First-principles data

Calculations on CdHg₂Zn₃Se₃S₃ (space group Cm) (2 + 2 superlattice) with PBEsol (remark: doubtful: the gap is so narrow that the bands may be crossed or inverted) yield a computed band-gap energy of 0.06 eV.